Calculated properties

P replacing Al at the Σ7 (321) symmetric tilt boundary about [-111] in CsCl-type NiAl, substitutional at an Al site 0.6 Å from the GB plane, one solute per 0.92 nm² by r²SCAN (remark: not checked against measurements) -> segregation energy from a substitutional site in bulk NiAl (negative if bound) -0.81 eV